{"formula": "amorphous 10:1:1 indium-gallium-zinc oxide", "case": "In atom (bonded to 6 O at 2.14 to 2.39 Å), defect-free, quenched sample 5", "xc": "r2SCAN", "remark": "such values missed their lab check, which had only other elements; a learned potential made the glass", "quadrupole coupling C_Q of ¹¹⁵In [MHz]": -114, "field-gradient asymmetry η": 0.35}
{"formula": "amorphous oxide of In and Zn in the atomic ratio 1:1", "case": "In atom (bonded to 4 O; to 5 O without the defect; 2.40 Å from the defect) at an O vacancy holding one H (charge -1; as H on metal; the missing O was bonded to 1 In and 2 Zn; nearest metals Zn at 1.8 Å, In at 2.4 Å, Zn at 2.4 Å, In at 3.4 Å and Zn at 3.7 Å)", "xc": "HSE06 on r2SCAN geometries", "remark": "such values missed their lab check, which had only other elements; a learned potential made the glass; it may ionize in a larger cell; metals trap two of the electrons, and in HSE06 such forms are almost never as stable as charge +1", "quadrupole coupling C_Q of ¹¹⁵In [MHz]": 325}
{"formula": "amorphous In-Zn oxide (In:Zn = 1:5)", "case": "In atom (bonded to 5 O; to 6 O without the defect; 2.56 Å from the defect) at an O vacancy holding one H (charge -1; as H on metal; the missing O was bonded to 2 In and 1 Zn; nearest metals In at 1.7 Å, Zn at 1.8 Å, In at 2.6 Å, Zn at 2.8 Å and In at 3.0 Å)", "xc": "LAK on r2SCAN geometries", "remark": "such values missed their lab check, which had only other elements; a learned potential made the glass; it may ionize in a larger cell; metals trap two of the electrons, and in HSE06 such forms are almost never as stable as charge +1", "quadrupole coupling C_Q of ¹¹⁵In [MHz]": 248}
{"formula": "amorphous In-Ga oxide (In:Ga = 2:1)", "case": "In atom (bonded to 4 O and 1 H; to 6 O without the defect; 1.93 Å from the defect) at interstitial H (charge -1; as H on metal; nearest metals In at 1.8 Å, In at 1.9 Å, In at 2.9 Å, In at 3.0 Å and Ga at 3.7 Å)", "xc": "r2SCAN", "remark": "such values missed their lab check, which had only other elements; a learned potential made the glass; usually not the lowest form at this charge", "quadrupole coupling C_Q of ¹¹⁵In [MHz]": -191, "field-gradient asymmetry η": 0.41}
{"formula": "amorphous In-Ga-Zn oxide (In:Ga:Zn = 2:1:3)", "case": "In atom (bonded to 6 O; 3.60 Å from the defect) at interstitial H (charge +1; as a hydroxyl; nearest metals Zn at 2.3 Å, Ga at 2.5 Å, Ga at 2.6 Å, In at 2.6 Å and In at 2.9 Å)", "xc": "r2SCAN", "remark": "such values missed their lab check, which had only other elements; a learned potential made the glass; the sign means little, as η is near 1", "quadrupole coupling C_Q of ¹¹⁵In [MHz]": -179, "field-gradient asymmetry η": 0.92}
{"formula": "amorphous oxide of In and Ga in the atomic ratio 3:1", "case": "In atom (bonded to 5 O at 2.06 to 2.27 Å), defect-free, quenched sample 6", "xc": "r2SCAN", "remark": "such values missed their lab check, which had only other elements; a learned potential made the glass", "quadrupole coupling C_Q of ¹¹⁵In [MHz]": 357, "field-gradient asymmetry η": 0.31}
{"formula": "amorphous oxide of In and Zn in the atomic ratio 5:1", "case": "In atom (bonded to 5 O; to 6 O without the defect; 2.80 Å from the defect) at an O vacancy (charge 0; the missing O was bonded to 3 In; nearest metals In at 1.5 Å, In at 1.9 Å, In at 2.7 Å, In at 2.8 Å and Zn at 2.9 Å)", "xc": "r2SCAN", "remark": "such values missed their lab check, which had only other elements; a learned potential made the glass", "quadrupole coupling C_Q of ¹¹⁵In [MHz]": -220, "field-gradient asymmetry η": 0.52}
{"formula": "amorphous 4:2:3 indium-gallium-zinc oxide", "case": "In atom (bonded to 5 O; 2.51 Å from the defect) at an O vacancy holding two H (charge 0; as two H on metals; the missing O was bonded to 1 In, 1 Ga and 2 Zn; nearest metals Ga at 1.6 Å, Zn at 1.9 Å, In at 2.5 Å, Zn at 2.7 Å and Zn at 3.4 Å)", "xc": "HSE06 on r2SCAN geometries", "remark": "such values missed their lab check, which had only other elements; a learned potential made the glass", "quadrupole coupling C_Q of ¹¹⁵In [MHz]": -169}